DFT results

## low-density non-crystalline InGaZnO4 (mass density 5.53 g/cm³), O atom (bonded to 1 Ga and 2 Zn at 1.82 to 1.91 Å), defect-free, quenched sample 2
r²SCAN with semicore states results
remark: such values missed their lab check; a learned potential made the glass
¹⁷O QCC (C_Q): 5.34 MHz